First-principles data

Q: What does HSE06 on r2SCAN geometries give for an O atom (bonded to 1 In and 2 Ga; 3.01 Å from the defect) at an O vacancy (charge +2; the missing O was bonded to 3 In and 1 Ga; nearest metals In at 2.2 Å, Ga at 2.2 Å, In at 2.4 Å, In at 2.9 Å and Zn at 3.5 Å) in InGaZnO4 in the amorphous state (remark: such values missed their lab check; a learned potential made the glass)?
A: The ¹⁷O quadrupole coupling constant (C_Q) is 5.46 MHz.